Computed values

| formula | system | method | remark | transition level above valence band of bixbyite In2O3 (+3/+2) [eV] |
|---|---|---|---|---|
| W on In's site near the interface of amorphous Al2O3 on bixbyite In2O3(001) | 3.7 Å into the bixbyite In2O3 from interface 1 | HSE06 | one site in one model; this method missed its lab check | 2.42 |